Simulation summary

Stillinger-Weber (force field) run on ordered HgS0.25Se0.5Te0.25 in #8 finished: lowest optical phonon at the zone centre (negative if imaginary) = 43.41 cm⁻¹